{"compound": "gas-phase AsH3⁺ formation via e⁻ + GaCl2(AsH3) → GaCl2 + AsH3⁺ + 2e⁻", "method": "r²SCAN-D4//ωB97X-D3(BJ)", "remark": "not checked against measurements", "thermodynamic threshold energy at 0 K [eV]": 10.11}
{"compound": "the gas-phase ion-pair formation e⁻ + MoMeCl3 → MoCl3⁻ + CH3⁺ + e⁻", "method": "PBE0-D3(BJ)//ωB97X-D3(BJ)", "remark": "not checked against measurements", "thermodynamic threshold energy at 0 K [eV]": 9.86}
{"compound": "the gas-phase dissociative ionization e⁻ + CoCp(CO)2 → CoCp(CO) + CO⁺ + 2 e⁻", "method": "PBE0-D3(BJ)//ωB97X-D3(BJ)", "remark": "not checked against measurements; the double hybrid and the other functionals disagree", "thermodynamic threshold energy at 0 K [eV]": 15.33}
{"compound": "gas-phase dissociative ionization e⁻ + SiF4(py) → SiF4 + pyridine⁺ + 2 e⁻", "system": "py: pyridine", "method": "ωB97M-V//ωB97X-D3(BJ)", "remark": "not checked against measurements", "thermodynamic threshold energy at 0 K [eV]": 9.52}
{"compound": "the gas-phase dissociative ionization e⁻ + WBr5 → WBr4 + Br⁺ + 2 e⁻", "method": "ωB97M-V//ωB97X-D3(BJ)", "remark": "not checked against measurements", "thermodynamic threshold energy at 0 K [eV]": 13.52}
{"compound": "gas-phase NH3⁺ formation via e⁻ + CuCl(NH3) → CuCl + NH3⁺ + 2e⁻", "method": "r²SCAN-D4//ωB97X-D3(BJ)", "remark": "not checked against measurements", "thermodynamic threshold energy at 0 K [eV]": 11.90}
{"compound": "electron-induced dipolar dissociation (DD) of an isolated Ir(O2CH) molecule into Ir⁺ and [O2CH]⁻", "method": "r²SCAN-D4//ωB97X-D3(BJ)", "remark": "not checked against measurements; a ground state's spin is unsure", "thermodynamic threshold energy at 0 K [eV]": 8.70}
{"compound": "gas-phase dissociative electron attachment e⁻ + GaMe(iBu) → GaMe + iBu⁻", "method": "ωB97M-V//ωB97X-D3(BJ)", "remark": "not checked against measurements", "thermodynamic threshold energy at 0 K [eV]": 1.17}
{"compound": "dissociation of an isolated MoO2Cl(NH2) molecule into MoO2(NH2) and Cl⁻ upon capture of a free electron", "method": "B2GP-PLYP-D3(BJ)//ωB97X-D3(BJ)", "remark": "not checked against measurements", "thermodynamic threshold energy at 0 K [eV]": 0.92}
{"compound": "the gas-phase dissociative electron attachment e⁻ + CpH → Cp + H⁻", "system": "parent molecule: cyclopentadiene", "method": "r²SCAN-D4//ωB97X-D3(BJ)", "remark": "not checked against measurements", "thermodynamic threshold energy at 0 K [eV]": 2.58}
{"compound": "gas-phase dissociative electron attachment e⁻ + Hf(OEt)4 → Hf(OEt)3⁻ + OEt", "method": "r²SCAN-D4//ωB97X-D3(BJ)", "remark": "not checked against measurements; a structure keeps a stray imaginary mode", "thermodynamic threshold energy at 0 K [eV]": 4.60}
{"compound": "the gas-phase dissociative electron attachment e⁻ + NCl3 → NCl2 + Cl⁻", "method": "B2GP-PLYP-D3(BJ)//ωB97X-D3(BJ)", "remark": "not checked against measurements", "thermodynamic threshold energy at 0 K [eV]": -2.13}